clean W(110) surface, N atom (bonded to H and 2 C, and to W of the surface) of intact adsorbed imidazole, coverage 0.88 per nm²
functional: PBEsol ΔSCF on r²SCAN+rVV10 geometries
remark: not checked against measurements
core-level N 1s binding-energy shift (relative to N bonded to H and 2 C in gaseous imidazole, after adding the adsorbate-free surface's work function): -1.92 eV

bare RuAl(110) surface, N atom (bonded to 2 C and Hf) of intact adsorbed HfCp(NMe2)3, coverage 1.00 per nm²
functional: RPBE ΔSCF on r²SCAN+rVV10 geometries
remark: not checked against measurements; partly dissociated, with a bond stretched by over 18%; at best metastable, as a reacted form is lower; the hole is probably overscreened in this small cell; a charge-transfer final state, so the main line may lie higher
shift in nitrogen 1s binding energy from that of nitrogen bonded to 2 C and Hf in cyclopentadienyltris(dimethylamido)hafnium vapour, on adding the work function of the surface without the adsorbate: -0.19 eV

bare GaN(10-10), N atom (in C6H18HfN3; bonded to 2 C and Hf, and to Ga of the surface; one of 2 alike) of the adsorbed product of the step Hf(NMe2)4 → Hf(NMe2)3* + NMe2*, coverage 1.01 per nm²
functional: r²SCAN ΔSCF on r²SCAN+rVV10 geometries
remark: not checked against measurements; the product may have lower forms
N 1s core-level shift with respect to N bound to 2 C and Hf in gas-phase Hf(NMe2)4: 1.02 eV
initial-state component of the N 1s XPS chemical shift with respect to N bonded to 2 C and Hf in gaseous tetrakis(dimethylamido)hafnium: 2.41 eV
part of the N 1s core-level shift arising from screening of the core hole, referenced to N bonded to 2 C and Hf in tetrakis(dimethylamino)hafnium vapor: -1.39 eV

bare amorphous InGaZnO4, N atom (bonded to 2 C and Zr, and to Ga of the surface) of intact adsorbed ZrCp(NMe2)3, coverage 0.86 per nm²
functional: r²SCAN ΔSCF on r²SCAN+rVV10 geometries
remark: not checked against measurements; one small patch, and a learned potential made the glass; at best metastable, as a reacted form is lower
XPS chemical shift of N 1s relative to nitrogen bonded to 2 C and Zr in gaseous cyclopentadienyl tris(dimethylamino)zirconium: 1.11 eV
initial-state part of the N 1s shift (relative to N bonded to 2 C and Zr in gaseous ZrCp(NMe2)3): 2.16 eV
final-state (screening) part of the N 1s shift (relative to N bonded to 2 C and Zr in gaseous ZrCp(NMe2)3): -1.05 eV

alpha-quartz SiO2 (space group P3221, No. 154), O-site N adjacent to O-site S, charge -1, atom: N with 2 Si at 1.61 to 1.63 Å, part of the defect
functional: PBEsol ΔSCF on r²SCAN geometries
remark: such values missed their lab check
N 1s core-level binding energy shift relative to substitutional N on the O site in charge state -1: 0.18 eV

beta-Si3N4, N-site Se, charge +1, on the N site with 3 Si at 1.73 to 1.74 Å, atom: N with 4 Si at 1.81 to 2.13 Å, 4.4 Å from the defect
functional: HSE06 ΔSCF on r²SCAN geometries
remark: such values missed their lab check
N 1s BE shift referenced to the same crystallographic site in the pristine host: 1.39 eV
N 1s core-level shift with respect to the site-averaged pristine bulk value: 1.49 eV

bare MgO(100), N atom (bonded to 2 C and Hf, and to Mg of the surface; N-C 1.46 Å, N-Hf 2.15 Å, N-surface Mg 2.29 Å; one of 2 alike) of intact adsorbed Hf(NMe2)4, coverage 0.71 per nm²
functional: HSE06 ΔSCF on r²SCAN+rVV10 geometries
remark: not checked against measurements
N 1s core-level shift with respect to N bound to 2 C and Hf in gas-phase Hf(NMe2)4: -0.60 eV

clean Ru(0001) surface, N atom (bonded to 2 H and C, and to Ru of the surface) of intact adsorbed aniline, coverage 0.99 per nm²
functional: r²SCAN ΔSCF on r²SCAN+rVV10 geometries
remark: not checked against measurements
core-level N 1s binding-energy shift (relative to N bonded to 2 H and C in gaseous aniline, after adding the adsorbate-free surface's work function): 0.32 eV
initial-state part of the N 1s shift (relative to N bonded to 2 H and C in gaseous aniline, after adding the adsorbate-free surface's work function): 3.15 eV
final-state (screening) part of the N 1s shift (relative to N bonded to 2 H and C in gaseous aniline, after adding the adsorbate-free surface's work function): -2.83 eV